Calculated properties

In$_4$BSb$_5$ [R3m, No. 160] by DFT (PBEsol) -> elastic Debye temperature 199.7 K